DFT results

Formula & Space group & System & Method & Remark & Result \\
\hline
La6IrO12 & R-3 & ε_biax = +3% in the (0001) plane & r²SCAN & - & magnetic moment 0.16 μB per atom \\
C5FeO5 & C2/c & ε_biax = -1.2% in the (100) plane & r²SCAN+rVV10 & - & theoretical minimum direct band gap 3.853 eV \\
Pt5Ni2 & I4/mmm & +0.5% uniaxial strain along [110] & HSE06 & doubtful: the cells may be in different spin or electronic states, so their differences needn't come from the stated change & electronic DOS in a window of about ±0.2 eV centered on the Fermi energy 0.549 states/eV per atom; degree of spin polarisation around EF -46.57 %; maximum spin magnetic moment on a single atom 1.089 Bohr magnetons; E_strained − E_unstrained -2.608 meV per atom; σ (uniaxial, tension positive) -1.507 GPa \\
Ta2MnRu3 & P4/mmm & - & AM05+SOC & - & electronic DOS in a window of about ±0.2 eV centered on the Fermi energy 0.522 states/eV per atom; maximum spin magnetic moment on a single atom 3.551 Bohr magnetons; magnitude of the largest atomic orbital magnetic moment 0.027 Bohr magnetons \\
As2AlN3 & Cm & - & PBEsol & - & mean atomic volume 13.0 Å^3/atom \\
PtBiS & P213 & - & r²SCAN & - & electronic DOS in a window of about ±0.4 eV centered on the Fermi energy 0.421 states/eV per atom \\
Ca3CoNb2O9 & P-3m1 & - & optB86b-vdW & - & magnetic moment 0.07 μB per atom \\
ordered MoSe0.25Te1.75 & Pm & - & rev-vdW-DF2 & - & hole effective mass mh* harmonically averaged over directions 2.035 m₀ \\